InP (F-43m) at a substitutional Al doping level of 6.1×10²⁰ cm⁻³ (In-site dopant fraction x = 3.12%), ordered doping with neutral centers, lattice parameters constrained to undoped r2SCAN+rVV10 values, excluding spin-orbit coupling | HSE06 on r2SCAN geometries (remark: not checked against measurements) | free-carrier-to-dopant ratio n_free/N_dop (carriers in host bands) 0.00 | computed band gap E_g of the undoped host 1.393 eV | computed occupied–unoccupied gap of the doped cell on the sampled k-grid 1.422 eV
GaN (P63mc) with As on 2.78% of the N sites (1.2×10²¹ cm⁻³), periodic array of neutral dopants, at the undoped r2SCAN lattice, no spin-orbit coupling | TASK on r2SCAN geometries (remark: not checked against measurements) | free-carrier-to-dopant ratio n_free/N_dop (carriers in host bands) 0.00
4H-SiC:O (P63mc, 1.56% of C sites, [O] = 7.6×10²⁰ cm⁻³), periodic supercell, dopant charge state q = 0, k site next to 4 Si, undoped r2SCAN cell parameters, site point group C_s, SOC not included | TASK on r2SCAN geometries (remark: not checked against measurements; another form is close in energy, and other methods may prefer it; one dopant per cell can't show mixed charge states) | free-carrier-to-dopant ratio n_free/N_dop (carriers in host bands) 0.00
substitutionally Hf-doped Zn2SnO4 (P4122) (12.5% of Sn sites, 1.5×10²¹ cm⁻³), periodically doped with neutral impurities, r2SCAN cell parameters from before doping, excluding SOC | HSE06 on r2SCAN geometries (remark: not checked against measurements) | free-carrier-to-dopant ratio n_free/N_dop (carriers in host bands) 0.00 | computed band gap E_g of the undoped host 3.226 eV | computed occupied–unoccupied gap of the doped cell on the sampled k-grid 3.358 eV